Computed values

| Crystal | Symmetry | Case | Functional | Remark | Result |
|---|---|---|---|---|---|
| Ti4In2C | I41/amd | - | HSEsol | - | average DOS within approximately ±0.4 eV of the Fermi level 0.560 states/eV per atom |
| LaPtGa3 | Fmm2, orthorhombic | - | DFT-LDA | - | average DOS within approximately ±0.4 eV of the Fermi level 0.470 states/eV per atom |
| HfPdZn4 | P6/mmm, hexagonal | - | HSE12s | - | average DOS within approximately ±0.4 eV of the Fermi level 0.258 states/eV per atom |
| TaNbNi | Fmmm, orthorhombic | - | vdW-DF2 | - | average DOS within approximately ±0.4 eV of the Fermi level 1.027 states/eV per atom |
| La2Al2PbGe3 | P3m1, trigonal | - | DFT-LDA | - | average DOS within approximately ±0.4 eV of the Fermi level 0.454 states/eV per atom; mixing enthalpy with respect to P-3m1 LaAlGe2 and P-3m1 LaAlPb2 40.29 meV per atom |
| La2FePdO6 | R-3 | - | r²SCAN+rVV10 | not the ground state | average DOS within approximately ±0.4 eV of the Fermi level 0.182 states/eV per atom; spin polarisation of the electronic states near the Fermi level -96.85 %; largest single-site spin moment (m_max) 3.716 Bohr magnetons |
| PtPd2Ag3 | P-3m1 | Cu substituting for Pd (next to 6 Ag and 6 Pd), 8.33% Cu | hybrid DFT (HSE06) | doubtful | average DOS within approximately ±0.4 eV of the Fermi level 0.392 states/eV per atom |
| RhPd3 | Pm-3m, cubic | neutral vacant Pd site (Va_Pd), cell size N_atoms = 32 | BEEF-vdW | - | average DOS within approximately ±0.4 eV of the Fermi level 1.795 states/eV per atom |
| Hf2WTiC4 | R3m, rhombohedral | neutral Ti antisite on the W site (Ti_W), cell size N_atoms = 32 | DFT (r2SCAN) | - | average DOS within approximately ±0.4 eV of the Fermi level 0.214 states/eV per atom |
| HfNb2Mo8 | C2/m, monoclinic | - | r²SCAN+SOC | - | average DOS within approximately ±0.4 eV of the Fermi level 0.569 states/eV per atom |
| LaPd4Ga | Cmmm | - | r²SCAN-L | - | average DOS within approximately ±0.4 eV of the Fermi level 0.357 states/eV per atom |
| Cr3Pt3Au2 | Cmmm, orthorhombic | - | DFT (r2SCAN) | not the ground state | average DOS within approximately ±0.4 eV of the Fermi level 0.715 states/eV per atom; spin polarisation of the electronic states near the Fermi level 59.97 %; Voigt–Reuss–Hill shear modulus 57.10 GPa; Young's modulus E in the Hill approximation 154.3 GPa; largest single-site spin moment (m_max) 3.643 Bohr magnetons; Poisson's ratio (Voigt–Reuss–Hill average) 0.351 |
| dicalcium cuprate (Ca2CuO3) | Immm, orthorhombic | - | DFT (PBEsol) | - | average DOS within approximately ±0.4 eV of the Fermi level 0.128 states/eV per atom |
| ZrIn2Al | I4/mmm, tetragonal | neutral Zr antisite on the In site (Zr_In), cell size N_atoms = 36 | HSE03 | - | average DOS within approximately ±0.4 eV of the Fermi level 0.330 states/eV per atom |
| ScCoPdAl | F-43m, cubic | - | DFT (r2SCAN) | - | average DOS within approximately ±0.4 eV of the Fermi level 0.310 states/eV per atom; spin polarisation of the electronic states near the Fermi level 51.53 %; largest single-site spin moment (m_max) 1.381 Bohr magnetons |
| TiNbCo6 | P-6m2 | Sn substituting for Nb, 1 in 6 | DFT (PBEsol) | - | average DOS within approximately ±0.4 eV of the Fermi level 1.371 states/eV per atom |